Formula & Space group & Case & Functional & Remark & Surface energy [J/m²] \\
\hline
MgCd4Se2Te3 & Cm & (010) surface, 8.9 Å film & PBEsol+D3(BJ) & doubtful: it includes the strain energy of another functional's geometry & 0.55 \\
rhombohedral NiPt₂Si₄ & R-3m, no. 166 & (11-20) surface plane, 7.5 Å film & HSE06 & doubtful: it includes the strain energy of another functional's geometry & 1.36 \\
tetragonal AuRu₂Y₃ & P4/mmm, no. 123 & (110) surface plane, 9.6 Å film & r2SCAN & - & 1.49 \\
Zr2TiZn3 & P4/mmm & (101) surface, 12.2 Å film & HSE06 & doubtful: it includes the strain energy of another functional's geometry & 2.03 \\